Computed values

cubic Mo in Im-3m, #229, Ru_Mo-N_i pair, pair at 1.93 Å in a cell of 108 lattice sites, no bridging host atoms, 5 Mo in the first shell of N by RPBE on rescaled r2SCAN geometries (remark: not checked against measurements; the interaction reaches far, so further shells and periodic images may matter) => binding energy Eb (positive values indicate an attractive interaction) 0.194 eV
cubic Rh in Fm-3m, #225, Al_Rh-H_i pair, 108-site cell, d_pair = 2.12 Å, 4 host neighbors in common, CN(H–Rh) = 5 by PBEsol on rescaled r2SCAN geometries (remark: not checked against measurements) => binding energy Eb (positive values indicate an attractive interaction) -0.115 eV
one Sr adatom on free-standing monolayer 1H-MoS2 with a 21.8° pentagon-heptagon tilt boundary containing Mo-Mo bonds by RPBE on r2SCAN+rVV10 geometries (remark: the same calculation in r2SCAN+rVV10 missed its lab check) => Eb at the lowest-energy site, relative to the free atom (positive = bound) 3.67 eV, saddle-point energy for passing through, measured from the free-atom limit 3.47 eV, most favorable site energy, adatom on the perfect sheet as reference -2.97 eV, energy at the through-sheet saddle point with respect to an adatom on the defect-free sheet 4.17 eV
one Cr atom on free-standing pristine monolayer 1H-MoS2, at 6% biaxial tension by rev-vdW-DF2 on r2SCAN+rVV10 geometries (remark: the same calculation in r2SCAN+rVV10 missed its lab check) => Eb at the lowest-energy site, relative to the free atom (positive = bound) 2.06 eV, saddle-point energy for passing through, measured from the free-atom limit -1.29 eV
single In atom on freestanding monolayer 1H-MoS2 with a top-and-bottom S pair both substituted by O by RPBE on r2SCAN+rVV10 geometries (remark: the same calculation in r2SCAN+rVV10 missed its lab check) => Eb at the lowest-energy site, relative to the free atom (positive = bound) 0.96 eV, saddle-point energy for passing through, measured from the free-atom limit 6.12 eV, most favorable site energy, adatom on the perfect sheet as reference -0.29 eV, energy at the through-sheet saddle point with respect to an adatom on the defect-free sheet 6.79 eV
one strontium atom on an unsupported 1T-HfS2 monolayer with two sulfur vacancies, one on each side, at the closest possible distance by r2SCAN+rVV10 (remark: this method missed its lab check) => Eb at the lowest-energy site, relative to the free atom (positive = bound) 3.41 eV, saddle-point energy for passing through, measured from the free-atom limit -1.30 eV, E_f at the lowest-energy site (μ_Sr = bulk Sr) -1.44 eV, ETS for penetration vs. bulk Sr 0.68 eV, most favorable site energy, adatom on the perfect sheet as reference 0.26 eV, energy at the through-sheet saddle point with respect to an adatom on the defect-free sheet 2.37 eV
Cu in Fm-3m, Zr-F pair (Zr on Cu's site and F on Cu's site), 108-site supercell by PBEsol on rescaled r2SCAN geometries (remark: the same calculation in r2SCAN missed its lab check on indium's pairs in Cu and Ag; the interaction reaches far, so further shells and periodic images may matter) => binding energy Eb in the most energetically favorable arrangement identified (positive values indicate attraction) 0.946 eV
Ru in P6₃/mmc, #194, F-H complex (off-center substitutional F at the Ru site, interstitial H), 96-site supercell, 2.05 Å apart, sharing no host neighbours, F beside 3 Ru, H beside 3 Ru by RPBE on rescaled r2SCAN geometries (remark: not checked against measurements; may include binding to the vacancy beside F; the interaction reaches far, so further shells and periodic images may matter) => binding energy Eb (positive values indicate an attractive interaction) 0.402 eV
one Fe atom on substrate-free monolayer 1H-MoSe2 with a Mo-centred vacancy complex that includes all six Se neighbours, three from each face by rev-vdW-DF2 on r2SCAN+rVV10 geometries (remark: the same calculation in r2SCAN+rVV10 missed its lab check; the empty opening is metastable; a lower state that displaces an atom of the sheet isn't counted) => Eb at the lowest-energy site, relative to the free atom (positive = bound) 5.44 eV, most favorable site energy, adatom on the perfect sheet as reference -3.59 eV
one cesium atom on an unsupported 1T-HfS2 monolayer with two sulfur vacancies, one on each side, at the closest possible distance by RPBE on r2SCAN+rVV10 geometries (remark: the same calculation in r2SCAN+rVV10 missed its lab check) => Eb at the lowest-energy site, relative to the free atom (positive = bound) 2.28 eV, saddle-point energy for passing through, measured from the free-atom limit 1.67 eV, most favorable site energy, adatom on the perfect sheet as reference 0.19 eV, energy at the through-sheet saddle point with respect to an adatom on the defect-free sheet 4.14 eV
Cd single atom on defective free-standing 1H-WSe2 monolayer with a four-atom vacancy (1 W + 3 neighbouring Se) cut from the upper side by HSE06+rVV10 on r2SCAN+rVV10 geometries (remark: the same calculation in r2SCAN+rVV10 missed its lab check) => Eb at the lowest-energy site, relative to the free atom (positive = bound) 1.35 eV, saddle-point energy for passing through, measured from the free-atom limit -0.93 eV, most favorable site energy, adatom on the perfect sheet as reference -1.10 eV, energy at the through-sheet saddle point with respect to an adatom on the defect-free sheet -0.69 eV
orthorhombic NiSi in Pnma, #62, C_Ni–C_Ni pair (both C atoms off-center), MnP type structure, 96-site supercell, 2.78 Å apart, on lattice sites 2.65 Å apart, sharing no host neighbours, one C beside 3 Si and 1 Ni, one C beside 4 Si by r²SCAN (remark: not checked against measurements; may include binding to the vacancy beside C; the interaction reaches far, so further shells and periodic images may matter) => binding energy Eb (positive values indicate an attractive interaction) 0.823 eV
one Cs atom on free-standing monolayer 1H-MoSe2 with two neighbouring empty Se columns by HSE06+rVV10 on r2SCAN+rVV10 geometries (remark: the same calculation in r2SCAN+rVV10 missed its lab check) => Eb at the lowest-energy site, relative to the free atom (positive = bound) 3.47 eV, saddle-point energy for passing through, measured from the free-atom limit -1.23 eV, most favorable site energy, adatom on the perfect sheet as reference -1.65 eV, energy at the through-sheet saddle point with respect to an adatom on the defect-free sheet 0.59 eV
single Nb atom on S-deficient freestanding monolayer 1H-WS2, two neighbouring S atoms removed from the top surface by HSE06+rVV10 on r2SCAN+rVV10 geometries (remark: the same calculation in r2SCAN+rVV10 missed its lab check) => Eb at the lowest-energy site, relative to the free atom (positive = bound) 5.93 eV, saddle-point energy for passing through, measured from the free-atom limit -1.68 eV, most favorable site energy, adatom on the perfect sheet as reference -3.83 eV, energy at the through-sheet saddle point with respect to an adatom on the defect-free sheet 0.42 eV
single In atom on free-standing graphene with a V_C monovacancy, 4% biaxial tensile strain by rev-vdW-DF2 on r2SCAN+rVV10 geometries (remark: the same calculation in r2SCAN+rVV10 missed its lab check) => Eb at the lowest-energy site, relative to the free atom (positive = bound) 3.03 eV, saddle-point energy for passing through, measured from the free-atom limit -1.46 eV, most favorable site energy, adatom on the perfect sheet as reference -1.75 eV, energy at the through-sheet saddle point with respect to an adatom on the defect-free sheet -0.18 eV
lone Si atom on free-standing monolayer h-BN with a four-atom defect hole consisting of one B site and its three neighbouring sites by r2SCAN+rVV10 (remark: barely checked against measurements) => Eb (most stable site, vs. free atom, positive when bound) 2.73 eV, lowest-energy-site energy relative to adsorption on the pristine layer -1.99 eV
one Cd atom on defect-free freestanding single-layer 1T-TiS2 by rev-vdW-DF2 on r2SCAN+rVV10 geometries (remark: the same calculation in r2SCAN+rVV10 missed its lab check) => Eb at the lowest-energy site, relative to the free atom (positive = bound) 0.31 eV, saddle-point energy for passing through, measured from the free-atom limit 2.82 eV
cubic RuAl in Pm-3m, #221, Ti_Al–Ti_Al defect pair, CsCl-type lattice, 108-site supercell, 5.20 Å apart on sites 5.17 Å apart, with 1 host neighbour(s) in common by RPBE on rescaled r2SCAN geometries (remark: not checked against measurements) => binding energy Eb (positive values indicate an attractive interaction) -0.037 eV
cubic NiAl in Pm-3m, #221, Cu-O complex (substitutional Cu and off-center substitutional O on two Ni sites), CsCl prototype, 108-site cell, d_pair = 3.30 Å, d_sites = 4.05 Å, 2 host atoms neighboring both defects, O adjacent to 4 Al + 1 Ni by RPBE on rescaled r2SCAN geometries (remark: not checked against measurements; may include binding to the vacancy beside O) => binding energy Eb (positive values indicate an attractive interaction) -0.025 eV
cubic Nb in Im-3m, #229, Ti_Nb-O_i pair, 108-site cell, d_pair = 1.95 Å, 4 host neighbors in common, CN(O–Nb) = 5 by RPBE on rescaled r2SCAN geometries (remark: not checked against measurements) => binding energy Eb (positive values indicate an attractive interaction) 0.478 eV
one C atom on free-standing monolayer h-BN with a four-atom hole (one B and its three neighbours) by r2SCAN+rVV10 (remark: barely checked against measurements) => Eb (most stable site, vs. free atom, positive when bound) 6.05 eV, lowest-energy-site energy relative to adsorption on the pristine layer -4.99 eV
Ir in Fm-3m, Si-O pair (Si on Ir's site and O off-centre on a vacant Ir site), 108-site supercell by RPBE on rescaled r2SCAN geometries (remark: the same calculation in r2SCAN missed its lab check on indium's pairs in Cu and Ag; may include binding to the vacancy beside O; the interaction reaches far, so further shells and periodic images may matter) => binding energy Eb in the most energetically favorable arrangement identified (positive values indicate attraction) 1.248 eV
one Ca atom on unsupported monolayer h-BN with a hole formed by removing one N and its three neighbours, its 6 rim atoms each bonded to one H by HSE06+rVV10 on r2SCAN+rVV10 geometries (remark: the same calculation in r2SCAN+rVV10 missed its lab check) => Eb at the lowest-energy site, relative to the free atom (positive = bound) 0.26 eV, saddle-point energy for passing through, measured from the free-atom limit 1.23 eV, most favorable site energy, adatom on the perfect sheet as reference -0.04 eV, energy at the through-sheet saddle point with respect to an adatom on the defect-free sheet 1.44 eV
one F atom on suspended graphene containing a double vacancy with its 4 rim C atoms replaced by N by r2SCAN+rVV10 (remark: barely checked against measurements) => Eb (most stable site, vs. free atom, positive when bound) 1.71 eV, adsorption energy vs ½ F2 at the lowest-energy site -0.87 eV, lowest-energy-site energy relative to adsorption on the pristine layer -0.20 eV